Calculations on a manganese self-interstitial in monoclinic silver(I) permanganate (P2_1/c, No. 14) with r2SCAN with HSE06 band edges yield a number of unpaired electrons in the 0 charge state of 5.
With r2SCAN+rVV10 with HSE06 band edges, we obtain for a sulfur monovacancy in monoclinic Sr5SeS4 (C2/m, No. 12) (site 4i at 0.4 0 0.1) (remark: further charges may be stable) a number of unpaired electrons in the +2 charge state of 0.00, a number of unpaired electrons in the +1 charge state of 1 and a number of unpaired electrons in the 0 charge state of 0.00.
Calculations on a chlorine self-interstitial in alpha-cuprous tetrachloroaluminate with r2SCAN with HSE06 band edges (remark: further charges may be stable) yield a number of unpaired electrons in the 0 charge state of 1 and a number of unpaired electrons in the -1 charge state of 0.00.
With r2SCAN+rVV10 with HSE06 band edges, we obtain for a lanthanum substitutional on barium in tetragonal Ba4In2Te2Se5 (P4/mbm, No. 127) (site 4g at 0.15 0.66 0) a number of unpaired electrons in the +1 charge state of 0.00, a number of unpaired electrons in the 0 charge state of 1 and a number of unpaired electrons in the -1 charge state of 0.00.
With r2SCAN+rVV10 with HSE06 band edges, we obtain for P vacancy in Zn4(P2S6)3 (C2/m) (site 4i at 0.02 0 0.85) a number of unpaired electrons in the +1 charge state of 0.00, a number of unpaired electrons in the 0 charge state of 1 and a number of unpaired electrons in the -1 charge state of 0.00.
Calculations on a copper antisite on the aluminum site in monoclinic CuAlTeS (Cc, No. 9) with r2SCAN with HSE06 band edges (remark: further charges may be stable) yield a number of unpaired electrons in the 0 charge state of 0.00, a number of unpaired electrons in the -1 charge state of 1 and a number of unpaired electrons in the -2 charge state of 0.00.
Calculations on a bismuth substitutional on lead in cubic Pb2SmAl3O8 (Pn-3m, No. 224) with r2SCAN with HSE06 band edges (remark: further charges may be stable; The perfect crystal gains by a distortion that a defect or a carrier set off in another calculation, so it is probably unstable at 0 K, and these numbers are for the undistorted form) yield a number of unpaired electrons in the +1 charge state of 0.00, a number of unpaired electrons in the 0 charge state of 1 and a number of unpaired electrons in the -1 charge state of 0.00.
Calculations on an oxygen monovacancy in tetragonal hafnium titanate (I-4m2, No. 119) (site 4e at 0 0 0.21) with r2SCAN with HSE06 band edges (remark: further charges may be stable; By its imaginary polar vibration the perfect crystal would distort at 0 K, and these numbers are for the undistorted form) yield a number of unpaired electrons in the +2 charge state of 0.00 and a number of unpaired electrons in the +1 charge state of 1.